Computed values

MnNiY2O6 in C2/m by r²SCAN+U -> n(Y 4d) per atom summed over filled states 1.2, centre of gravity of the occupied Y 4d states with respect to the top of the valence band -3.57 eV, n(Ni 3d) per atom summed over filled states 8.2, centre of gravity of the occupied Ni 3d states with respect to the top of the valence band -3.01 eV, n(Mn 3d) per atom summed over filled states 4.8, centre of gravity of the occupied Mn 3d states with respect to the top of the valence band -4.35 eV
CdZnTeSe in P3m1 by r²SCAN+rVV10 -> n(Cd 4d) per atom summed over filled states 10, centre of gravity of the occupied Cd 4d states with respect to the top of the valence band -8.65 eV, n(Zn 3d) per atom summed over filled states 10, centre of gravity of the occupied Zn 3d states with respect to the top of the valence band -7.29 eV, n(Te 5s) per atom summed over filled states 1.9, centre of gravity of the occupied Te 5s states with respect to the top of the valence band -11.18 eV
MoNa4O2N2 in P-1 by r2SCAN -> n(Mo 4d) per atom summed over filled states 3.8, centre of gravity of the occupied Mo 4d states with respect to the top of the valence band -3.66 eV, n(O 2p) per atom summed over filled states 5.1, centre of gravity of the occupied O 2p states with respect to the top of the valence band -2.99 eV, n(N 2p) per atom summed over filled states 4.2, centre of gravity of the occupied N 2p states with respect to the top of the valence band -1.42 eV
Co2FeLa2 in Immm by r2SCAN -> n(La 5d) per atom summed over filled states 2.5, barycentre of the filled part of the La 5d band referenced to the Fermi energy -1.91 eV, n(La 4f) per atom summed over filled states 0.2, barycentre of the filled part of the La 4f band referenced to the Fermi energy -1.33 eV, n(Fe 3d) per atom summed over filled states 6.7, barycentre of the filled part of the Fe 3d band referenced to the Fermi energy -2.68 eV
FeNiCa2O6 in C2/m by r²SCAN+U -> n(Ni 3d) per atom summed over filled states 8.0, barycentre of the filled part of the Ni 3d band referenced to the Fermi energy -3.68 eV, n(Fe 3d) per atom summed over filled states 5.6, barycentre of the filled part of the Fe 3d band referenced to the Fermi energy -5.76 eV, n(O 2p) per atom summed over filled states 5.1, barycentre of the filled part of the O 2p band referenced to the Fermi energy -2.41 eV
ordered Cs0.75Rb0.25Au in Pmmm by r2SCAN -> n(Cs 5p) per atom summed over filled states 6.0, centre of gravity of the occupied Cs 5p states with respect to the top of the valence band -8.77 eV, n(Rb 4p) per atom summed over filled states 6.0, centre of gravity of the occupied Rb 4p states with respect to the top of the valence band -11.37 eV, n(Au 5d) per atom summed over filled states 9.9, centre of gravity of the occupied Au 5d states with respect to the top of the valence band -2.38 eV
YbCd4O10B3 in Cm by r2SCAN -> n(B 2p) per atom summed over filled states 1.1, centre of gravity of the occupied B 2p states with respect to the top of the valence band -4.61 eV, n(O 2p) per atom summed over filled states 5.1, centre of gravity of the occupied O 2p states with respect to the top of the valence band -2.83 eV
Li2FeO3 in C2/m by r²SCAN+U -> n(Fe 3d) per atom summed over filled states 5.6, centre of gravity of the occupied Fe 3d states with respect to the top of the valence band -5.56 eV, n(O 2p) per atom summed over filled states 5.1, centre of gravity of the occupied O 2p states with respect to the top of the valence band -2.66 eV
MoHf in Imma by r2SCAN -> n(Hf 5d) per atom summed over filled states 2.9, barycentre of the filled part of the Hf 5d band referenced to the Fermi energy -1.83 eV, n(Mo 4d) per atom summed over filled states 5.3, barycentre of the filled part of the Mo 4d band referenced to the Fermi energy -1.90 eV
lithiomarsturite (LiCa2Mn2Si5O15H) by r²SCAN+U -> n(Mn 3d) per atom summed over filled states 5.2, centre of gravity of the occupied Mn 3d states with respect to the top of the valence band -2.07 eV, n(H 1s) per atom summed over filled states 0.4, centre of gravity of the occupied H 1s states with respect to the top of the valence band -8.34 eV, n(Si 3p) per atom summed over filled states 0.9, centre of gravity of the occupied Si 3p states with respect to the top of the valence band -5.96 eV
La4P2SeCl in P2/m by r²SCAN+rVV10 -> n(La 5d) per atom summed over filled states 2.1, barycentre of the filled part of the La 5d band referenced to the Fermi energy -2.91 eV, n(La 4f) per atom summed over filled states 0.2, barycentre of the filled part of the La 4f band referenced to the Fermi energy -2.32 eV, n(P 3p) per atom summed over filled states 3.7, barycentre of the filled part of the P 3p band referenced to the Fermi energy -2.83 eV
C2H18F6N8O2Si in P-1 by r²SCAN+rVV10 -> n(Si 3p) per atom summed over filled states 0.6, centre of gravity of the occupied Si 3p states with respect to the top of the valence band -6.13 eV, n(C 2p) per atom summed over filled states 1.8, centre of gravity of the occupied C 2p states with respect to the top of the valence band -6.04 eV, n(O 2p) per atom summed over filled states 5.0, centre of gravity of the occupied O 2p states with respect to the top of the valence band -3.63 eV
InSc6P2Se3 in C2/m by r2SCAN -> n(Sc 3d) per atom summed over filled states 1.9, barycentre of the filled part of the Sc 3d band referenced to the Fermi energy -2.87 eV, n(In 5s) per atom summed over filled states 1.3, barycentre of the filled part of the In 5s band referenced to the Fermi energy -5.74 eV, n(In 5p) per atom summed over filled states 2.6, barycentre of the filled part of the In 5p band referenced to the Fermi energy -1.60 eV
Cd2SrRb3Cl9 in P-3m1 by r²SCAN+rVV10 -> n(Rb 4p) per atom summed over filled states 6.0, centre of gravity of the occupied Rb 4p states with respect to the top of the valence band -8.84 eV, n(Cd 4d) per atom summed over filled states 10, centre of gravity of the occupied Cd 4d states with respect to the top of the valence band -6.39 eV, n(Cl 3p) per atom summed over filled states 5.8, centre of gravity of the occupied Cl 3p states with respect to the top of the valence band -1.07 eV
Ga2ZnCoBa in P4/mmm by r2SCAN -> n(Ba 5p) per atom summed over filled states 5.9, barycentre of the filled part of the Ba 5p band referenced to the Fermi energy -13.78 eV, n(Co 3d) per atom summed over filled states 8.0, barycentre of the filled part of the Co 3d band referenced to the Fermi energy -2.08 eV, n(Zn 3d) per atom summed over filled states 10, barycentre of the filled part of the Zn 3d band referenced to the Fermi energy -7.32 eV
SrNaAs in Pnma by r²SCAN+rVV10 -> n(As 4s) per atom summed over filled states 1.8, centre of gravity of the occupied As 4s states with respect to the top of the valence band -9.18 eV, n(As 4p) per atom summed over filled states 4.9, centre of gravity of the occupied As 4p states with respect to the top of the valence band -1.09 eV
ZnRh6Cr in P4/mmm by r2SCAN -> n(Cr 3d) per atom summed over filled states 4.9, barycentre of the filled part of the Cr 3d band referenced to the Fermi energy -2.38 eV, n(Rh 4d) per atom summed over filled states 8.3, barycentre of the filled part of the Rh 4d band referenced to the Fermi energy -2.83 eV, n(Zn 3d) per atom summed over filled states 10, barycentre of the filled part of the Zn 3d band referenced to the Fermi energy -7.09 eV
Zr5Si2As2 in Cmce by r2SCAN -> n(As 4p) per atom summed over filled states 3.7, barycentre of the filled part of the As 4p band referenced to the Fermi energy -3.75 eV
Hg2O4N in P21/c by r²SCAN+rVV10 -> n(Hg 5d) per atom summed over filled states 9.8, centre of gravity of the occupied Hg 5d states with respect to the top of the valence band -5.41 eV, n(N 2p) per atom summed over filled states 1.8, centre of gravity of the occupied N 2p states with respect to the top of the valence band -8.32 eV, n(O 2p) per atom summed over filled states 4.7, centre of gravity of the occupied O 2p states with respect to the top of the valence band -3.61 eV
Hf4Co2Ga5 in P2/m by r2SCAN -> n(Hf 5d) per atom summed over filled states 3.1, barycentre of the filled part of the Hf 5d band referenced to the Fermi energy -2.49 eV, n(Co 3d) per atom summed over filled states 7.8, barycentre of the filled part of the Co 3d band referenced to the Fermi energy -2.20 eV, n(Ga 4s) per atom summed over filled states 1.1, barycentre of the filled part of the Ga 4s band referenced to the Fermi energy -6.75 eV
TiZr2Si2 in P4/mbm by r2SCAN -> n(Zr 4d) per atom summed over filled states 3.2, barycentre of the filled part of the Zr 4d band referenced to the Fermi energy -2.06 eV, n(Ti 3d) per atom summed over filled states 2.8, barycentre of the filled part of the Ti 3d band referenced to the Fermi energy -1.16 eV, n(Si 3p) per atom summed over filled states 3.0, barycentre of the filled part of the Si 3p band referenced to the Fermi energy -3.08 eV
NaY(NH2)4 in Cc by r2SCAN -> n(Y 4d) per atom summed over filled states 1.2, centre of gravity of the occupied Y 4d states with respect to the top of the valence band -2.29 eV, n(N 2p) per atom summed over filled states 4.4, centre of gravity of the occupied N 2p states with respect to the top of the valence band -2.72 eV, n(H 1s) per atom summed over filled states 0.4, centre of gravity of the occupied H 1s states with respect to the top of the valence band -5.61 eV
Sn6Ti5Sc5 in Amm2 by r2SCAN -> n(Sn 5p) per atom summed over filled states 3.3, barycentre of the filled part of the Sn 5p band referenced to the Fermi energy -2.66 eV
ReNbSi in Ima2 by r2SCAN -> n(Nb 4d) per atom summed over filled states 4.3, barycentre of the filled part of the Nb 4d band referenced to the Fermi energy -3.21 eV, n(Re 5d) per atom summed over filled states 6.1, barycentre of the filled part of the Re 5d band referenced to the Fermi energy -3.11 eV, n(Si 3p) per atom summed over filled states 2.8, barycentre of the filled part of the Si 3p band referenced to the Fermi energy -4.45 eV
BaGeN in C2/m by r2SCAN -> n(Ba 5p) per atom summed over filled states 5.9, barycentre of the filled part of the Ba 5p band referenced to the Fermi energy -13.93 eV, n(Ge 4s) per atom summed over filled states 1.5, barycentre of the filled part of the Ge 4s band referenced to the Fermi energy -8.44 eV, n(Ge 4p) per atom summed over filled states 3.0, barycentre of the filled part of the Ge 4p band referenced to the Fermi energy -2.66 eV
AlGaMgTe4 in I-4 by r²SCAN+rVV10 -> n(Te 5p) per atom summed over filled states 4.6, centre of gravity of the occupied Te 5p states with respect to the top of the valence band -1.94 eV
CsK2Tl3F6 in C2/m by r2SCAN -> n(Cs 5p) per atom summed over filled states 5.9, centre of gravity of the occupied Cs 5p states with respect to the top of the valence band -6.56 eV, n(K 3p) per atom summed over filled states 6.0, centre of gravity of the occupied K 3p states with respect to the top of the valence band -11.40 eV, n(Tl 6s) per atom summed over filled states 1.8, centre of gravity of the occupied Tl 6s states with respect to the top of the valence band -2.78 eV
PdLa6Se5 in C2/m by r²SCAN+rVV10 -> n(La 5d) per atom summed over filled states 2.1, barycentre of the filled part of the La 5d band referenced to the Fermi energy -2.85 eV, n(La 4f) per atom summed over filled states 0.2, barycentre of the filled part of the La 4f band referenced to the Fermi energy -2.59 eV, n(Pd 4d) per atom summed over filled states 9.2, barycentre of the filled part of the Pd 4d band referenced to the Fermi energy -3.41 eV
C19H16N2O2 in P-1 by r²SCAN+rVV10 -> n(C 2p) per atom summed over filled states 2.8, centre of gravity of the occupied C 2p states with respect to the top of the valence band -4.69 eV, n(H 1s) per atom summed over filled states 0.7, centre of gravity of the occupied H 1s states with respect to the top of the valence band -5.40 eV, n(O 2p) per atom summed over filled states 4.4, centre of gravity of the occupied O 2p states with respect to the top of the valence band -4.06 eV
HfPa3Rb3Se8 in R-3m by r²SCAN+rVV10 -> n(Se 4p) per atom summed over filled states 4.6, centre of gravity of the occupied Se 4p states with respect to the top of the valence band -3.71 eV
RuY3Ca in P21/m by r2SCAN -> n(Y 4d) per atom summed over filled states 2.0, barycentre of the filled part of the Y 4d band referenced to the Fermi energy -1.43 eV, n(Ru 4d) per atom summed over filled states 7.6, barycentre of the filled part of the Ru 4d band referenced to the Fermi energy -1.97 eV
LuLiP2S6 in C2/c by r²SCAN+rVV10 -> n(Lu 5d) per atom summed over filled states 1.8, n(Lu 4f) per atom summed over filled states 14, centre of gravity of the occupied Lu 4f states with respect to the top of the valence band -3.63 eV, n(P 3p) per atom summed over filled states 2.9, n(S 3p) per atom summed over filled states 4.6, centre of gravity of the occupied S 3p states with respect to the top of the valence band -1.99 eV